First-principles data

fluorine-terminated silicon (100) in the 2×1 reconstruction (one F at each end of every dimer), one impact of a neutral 25 eV Ar atom, incident along the normal, aimed at a point 0.1 Å from the middle of the widest gap between the top atoms, on a line that passes 1.89 Å from Si 1.2 Å below the top and 0.15 Å from Si 2.5 Å below the top, slab at 0 K, depths below the host's highest atom, negative above it
functional: r2SCAN molecular dynamics
remark: one trajectory, not a mean
projectile–nearest-atom separation at 1.2 fs: 3.28 Å
projectile–nearest-atom separation at 7.1 fs: 2.96 Å
projectile–nearest-atom separation at 13 fs: 2.76 Å
projectile–nearest-atom separation at 18.9 fs: 2.71 Å
projectile–nearest-atom separation at 24.9 fs: 2.75 Å
projectile–nearest-atom separation at 31 fs: 2.35 Å

the gas-phase oxidative addition RuCl2(CO)2 + HCl → RuHCl3(CO)2
functional: ωB97X-D3(BJ)
S(products) − S(reactants) at 298 K and 1 bar: -137.3 J/(mol K)
change in zero-point energy on reaction: 7.1 kJ mol⁻¹

ML-MoS2 with a substitutional F density of 1.4 nm⁻² on S sites, reaction S(surface) + HF(g) + 1/2 H2(g) → F(surface) + H2S(g), surface area of 1.40 nm² per cell
functional: rev-vdW-DF2//r2SCAN+rVV10
remark: not checked against measurements
cumulative average reaction energy up to this coverage, starting from zero: 2.21 eV

bare bixbyite Y2O3(111), reaction Y* + CH3OH(g) → Y(OCH3)* + H* (on O) at a top Y atom (originally bonded to 5 O), 1.94 nm² cell
functional: rev-vdW-DF2//r2SCAN+rVV10
remark: not checked against measurements; a state may be metastable
reaction energy of the ligand's uptake: -0.54 eV

amorphous 5:1:3 indium-gallium-zinc oxide, Zn atom (bonded to 4 O; 3.51 Å from the defect) at an O vacancy (charge +2; the missing O was bonded to 2 In, 1 Ga and 1 Zn; nearest metals In at 2.3 Å, In at 2.3 Å, Zn at 2.5 Å, Ga at 2.9 Å and In at 3.3 Å)
functional: r²SCAN
remark: such values missed their lab check; a learned potential made the glass; the structure isn't a minimum in HSE06; includes a lasting rearrangement of the glass
electric quadrupole interaction constant C_Q(⁶⁷Zn): 36.4 MHz
quadrupole asymmetry parameter η: 0.38

orthorhombic YNi4Si (space group No. 65), (110) top surface, current along [001], single crystal, fully diffuse surfaces, setting with a < b
functional: r2SCAN + a Boltzmann size-effect model
remark: not checked against measurements; its bulk resistivity comes from a calculation that missed its lab check
resistivity of a 5 nm wide square wire at 295 K: 34.5 μΩ-cm
resistivity of a 10 nm wide square wire at 295 K: 24.6 μΩ-cm
resistivity of a 20 nm wide square wire at 295 K: 19.6 μΩ-cm

clean Si(001)-2×1, reaction BH3(g) → BH2* + H* (dissociative adsorption) at the two atoms of one dimer (bare Ge and bare Ge), 2.36 nm² cell
functional: HSE06-D3(BJ)//r2SCAN+rVV10
remark: not checked against measurements
E_ads before reaction (negative = bound): -1.49 eV
E_rxn (product vs. separated reactants): -1.51 eV

low-density amorphous structure of InGaZnO4 at 4.75 grams per cubic centimetre, O atom (bonded to 1 In, 1 Ga and 2 Zn; 3.20 Å from the defect) at interstitial H (charge +1; as a hydroxyl; nearest metals Ga at 2.2 Å, Zn at 2.3 Å, Zn at 2.4 Å, In at 3.1 Å and Ga at 3.1 Å)
functional: HSE06 on r2SCAN geometries
remark: such values missed their lab check; a learned potential made the glass; includes a lasting rearrangement of the glass
C_Q(¹⁷O): -2.89 MHz

transition state of the gas-phase ligand exchange WF6 + Al(N(CH3)2)3 → W(N(CH3)2)F5 + Al(N(CH3)2)2F, reaction step 2 of 2 on the singlet potential energy surface
functional: ωB97X-D3(BJ)
d(W–F) for the bond broken by the reaction: 2.20 Å
W–F Mayer BO (bond cleaved in the reaction): 0.40
d(Al–N) for the bond broken by the reaction: 1.94 Å
Al–N Mayer BO (bond cleaved in the reaction): 0.56
r(W–N) for the bond made in the reaction: 2.16 Å
Mayer bond order (MBO) of the W–N bond created during the reaction: 0.79

the aqueous cleavage of the Si-O bond of Si(CH3)(OH)2-OSiH3 (a cluster model of a low-k organosilicate) by HCl, 3 further explicit waters, etchant at 1 mol/L, its parts already together, associative path
functional: r2SCAN-D4/SMD//B3LYP-D4
remark: this method missed its lab check; in ωB97M-V/SMD it lies below a neighboring minimum, so is no barrier from that side
ΔG_TS2 relative to the free reactants (Si-O breaking, T = 25 °C): 91.9 kJ mol⁻¹

Cu, single vacancy paired with a substitutional Nb impurity (VCu–NbCu), lowest-energy state along the hop path
functional: r²SCAN
remark: a rival form or path lies close; the same calculation in PBEsol missed its lab check
Ω_rel: 2.9 Å^3

amorphous In-Ga-O with In:Ga = 1:1, O atom (bonded to 1 In and 2 Ga; 2.69 Å from the defect) at an O vacancy holding one H (charge +1; as H on metal; the missing O was bonded to 3 In; nearest metals In at 2.0 Å, In at 2.1 Å, In at 2.5 Å, Ga at 3.2 Å and In at 3.5 Å)
functional: r²SCAN
remark: such values missed their lab check; a learned potential made the glass
C_Q(¹⁷O): 6.44 MHz
quadrupole asymmetry parameter η: 0.34

monoclinic HfO2 (space group P21/c), N on O's site next to Si on Hf's site, in its lowest form at each charge
functional: DD-r2SCAN
remark: the supercell may bias an open shell's anisotropy; not checked against measurements
dE_f/dε_∥ ((001) biaxial strain, tension positive, charge state +2, E_F = E_VBM): 54 meV/%
formation energy strain slope, uniaxial tension ∥ [100], q = +2, E_F − E_VBM = 0: 75 meV/%

gaseous AuO, name: gold monoxide
functional: ωB97M-V//ωB97X-D3(BJ)
remark: not checked against measurements
vertical IP: 9.79 eV
adiabatic ionization energy (AIE): 9.79 eV

an extra Na atom in amorphous SiBCN with 8% H, Fermi level at mid-gap
functional: PBEsol on r2SCAN geometries
remark: not checked against measurements; the glass is a bond-switching model; the guest binds to a flaw of the glass in some cells
energetically favoured charge state: 1 e

pair of neutral Si and As atoms in vacuum, ΔE = E_pair − ΣE_atom, lowest electronic state identified
functional: scalar-relativistic PBE0
remark: not checked against measurements
energy relative to the separated atoms at R = 1.8 Å: -1.891 eV
energy relative to the separated atoms at R = 2 Å: -3.065 eV